[HSE06 hybrid DFT] PbBiSbO6 (P312): ΔHf = -1.1 eV atom⁻¹
[rVV10] TiMoSe4 (Cm, monoclinic), 2D form, number of layers: 4: cleavage energy Ecl = 0.5 J m⁻²
[r2SCAN meta-GGA] RbPd2F5 (Imma, orthorhombic): unit-cell parameter a = 6.038 angstrom, lattice parameter b = 7.849 angstrom, lattice parameter c = 11.25 angstrom
[HISS+SOC] Rb2MgCl2I2 (100) surface (I4/mmm, tetragonal), slab thickness = 12.7 Å: IP = 6.1 eV